When a Ga atom (in C4H10Ga; bonded to 2 C, and to 2 O of the surface) of the adsorbed product of the step O-H* + GaEt3 → O-GaEt2* + C2H6 on hydroxylated β-Ga<sub>2</sub>O<sub>3</sub>(010) surface with 5.8 terminal and 5.8 bridging OH groups per nm² (at a coverage of 0.73/nm²) is calculated with HSE06 ΔSCF on r2SCAN+rVV10 geometries (remark: its lab check passed, but had no case like this; its calibration, in a metal, may not carry over; the product may have lower forms), the E<sub>B</sub>(Ga 2p3/2) (adsorbate-free surface E<sub>vac</sub> = 0, calibrated to one experimental line) is 1122.09 eV.